- AgAu7Al2 in I4/mmm: r²SCAN ρλ along the worst axis 11.9 ×10⁻¹⁶ Ω m²
- La8MgGa2 in Immm: r²SCAN 400–700 nm absorption cross section per volume of a sphere in water in the small-particle limit 16 μm²/μm³, 700–1350 nm absorption cross section per volume of a sphere in water in the small-particle limit 3.8 μm²/μm³
- Ba3Ag2Sn2 in C2/m: r²SCAN ρλ along the worst axis 106 ×10⁻¹⁶ Ω m²
- hexagonal Ca2Ge3Pt in P6/mmm: r²SCAN colour parameter L* 73, CIELAB a* (+ red, − green) -6, b* coordinate in CIELAB colour space 0.00, C* 6
- YNi2Tl in Pmma: r²SCAN E_f -0.33 eV per atom
- monoclinic AuLa4PS2 in P2/m: r²SCAN+rVV10 shear modulus μ 31.2 GPa, elastic modulus 82.5 GPa, Poisson's ratio (μ) 0.32, D_calc 6.53 g/cm3, bulk modulus under hydrostatic loading 76.7 GPa, elastic anisotropy (universal index) 0.93
- orthorhombic AgLiSe4Sn2 in Fmm2: r²SCAN+rVV10 DOS at EF with SOC 0.15 per eV per atom
- monoclinic Na2Rb3S6U in C2/m: r²SCAN+rVV10 principal component of the electric field gradient at the sodium site 0.41 ×10²¹ V/m², electric field gradient asymmetry η at the sodium nucleus 0.57, absolute value of the nuclear quadrupole coupling constant of sodium 1.02 MHz, highest NQR transition frequency for Na 0.537 MHz
- orthorhombic CrN2Ra in Cmce: r²SCAN DOS at EF with SOC 0.16 per eV per atom
- monoclinic MoO8Sr4V in C2/m: r²SCAN+U E_f -2.89 eV per atom
- monoclinic C16H16N2O4Se in C2/c: r²SCAN+rVV10 shifted to the HSE06 gap long-wavelength limit of the optical refractive index n∞ 1.85, ε∞ 3.40, real refractive index (589 nm) 1.93, long-wavelength birefringence 0.555, birefringence (λ = 589 nm) 0.703, Abbe number (νd) 10
- monoclinic C20H8S2 in P21/c: r²SCAN+rVV10 electron effective mass 12.00 m0
- orthorhombic Li4Sb4Sr3 in Immm: r²SCAN+rVV10 minimum Sb–Sb interatomic distance 2.85 angstrom, minimum Li–Sb interatomic distance 2.87 angstrom, minimum Sr–Sb interatomic distance 3.34 angstrom, minimum Li–Sr interatomic distance 3.38 angstrom
- monoclinic AgRaS3Yb in C2/m: r²SCAN mean Bader effective charge QB of Ag 0.44 e, mean Bader effective charge QB of Ra 1.50 e, mean Bader effective charge QB of Yb 1.83 e, mean Bader effective charge QB of S -1.26 e
- orthorhombic Cu5Ga3 in Cmcm: r²SCAN reflectance at a wavelength of 450 nm 66 %, reflectance at a wavelength of 550 nm 70 %, reflectance at a wavelength of 633 nm 70 %, reflectance at a wavelength of 650 nm 70 %
- Y2RuIn8 in P4/mmm: r²SCAN interband ε2 at 3 eV 12, interband ε2 at 5 eV 7.8
- orthorhombic CoTeY4 in Pnma: r²SCAN DOS at EF with SOC 0.50 per eV per atom
- C16H18NO3P in P-1: r²SCAN+rVV10 2p-projected electron count per O site in the occupied bands 4.7, occupied O 2p band centre relative to the VBM -4.18 eV, 2p-projected electron count per N site in the occupied bands 4.1, occupied N 2p band centre relative to the VBM -4.52 eV
- orthorhombic Au6HfMg5 in Immm: r²SCAN reflectance at a wavelength of 450 nm 71 %, reflectance at a wavelength of 550 nm 76 %, reflectance at a wavelength of 633 nm 77 %, reflectance at a wavelength of 650 nm 78 %
- triclinic C13H11NS2 in P-1: r²SCAN+rVV10 mean atoms-in-molecules (AIM) basin volume for C 10.9 Å³, mean atoms-in-molecules (AIM) basin volume for H 6.4 Å³, mean atoms-in-molecules (AIM) basin volume for N 15.7 Å³, mean atoms-in-molecules (AIM) basin volume for S 24.0 Å³
- K2PbCeS4 in P2/m: r²SCAN+rVV10 volume 27.4 Å^3/atom
- CrIr5 in Cmmm: r²SCAN principal component of the electric field gradient at the chromium site 0.92 ×10²¹ V/m², electric field gradient asymmetry η at the chromium nucleus 0.59, absolute value of the nuclear quadrupole coupling constant of chromium 3.33 MHz, highest NQR transition frequency for Cr 1.76 MHz
- rhombohedral Mg2Sr2Zn15 in R-3m: r²SCAN C11 129 GPa, C12 39.8 GPa, C13 34.4 GPa, C33 121 GPa, C44 36.5 GPa, C14 -4.3 GPa
- RbNa5I6 in C2/m: r²SCAN+rVV10 calculated Eg^dir (with SOC) 3.98 eV